crystal  space group  case  functional  remark  IP [eV]
zircon-type gadolinium vanadate  -  (110)-oriented surface, 7.7 Å thin film  PBE  -  7.35
GaAlP2  R3m  (11-20) surface, 11.7 Å film  LAK  -  5.97
BiSbTe3  #160  2D sheet, number of layers: 1  LDA  -  5.31
ordered Sn0.5Ge0.5SSe  #6  2D sheet, thickness of 3 layers  revPBE+D3(BJ)  doubtful  5.40